Simulation summary

We ran r²SCAN on F₄K₆MoO₇S in #156 and found that its in-plane strain for the best match to the Si(111) substrate without symmetry breaking is 0.6 %, its minimum matching area on Si(111) within 2% lattice mismatch is 51 Å², its misfit strain for the best simple symmetry-preserving match to Si(111) is 0.6 % and its misfit strain for the best simple lattice match to Si(111) is 0.6 %.
We ran r²SCAN on Cs₂F₃MoO₃Rb in #160 and found that its in-plane strain for the best match to the Si(111) substrate without symmetry breaking is 2.1 %, its minimum matching area on Si(111) within 2% lattice mismatch is 128 Å², its misfit strain for the best simple symmetry-preserving match to Si(111) is 2.1 % and its misfit strain for the best simple lattice match to Si(111) is 2.1 %.